LuMoO<sub>4</sub>Br in P-1
functional: HSE06
wavenumber of the lowest-lying optical phonon at the Brillouin zone centre (negative if imaginary): 50.69 cm^-1

RbCdP in P6<sub>3</sub>/mmc
functional: GGA-PBEsol
wavenumber of the lowest-lying optical phonon at the Brillouin zone centre (negative if imaginary): 44.51 cm^-1
κ<sub>l</sub>,avg (300 K): 2.121 W/(m·K)
lattice thermal conductivity perpendicular to the c axis at 300 K: 2.556 W/(m·K)
κ<sub>ph</sub> ∥ c at 300 K: 1.251 W/(m·K)
average lattice thermal conductivity of the isotopically pure crystal at 300 K: 2.147 W/(m·K)

Mg<sub>2</sub>ZnO<sub>3</sub> in Cc, +2.4% biaxial strain in the (001) plane
functional: GGA-PBEsol
wavenumber of the lowest-lying optical phonon at the Brillouin zone centre (negative if imaginary): 119.8 cm^-1
average electronic part of the relative permittivity: 3.588
directionally averaged long-wavelength refractive index: 1.894

AgAu<sub>2</sub> in C2/m
functional: GGA-PBEsol
wavenumber of the lowest-lying optical phonon at the Brillouin zone centre (negative if imaginary): 72.88 cm^-1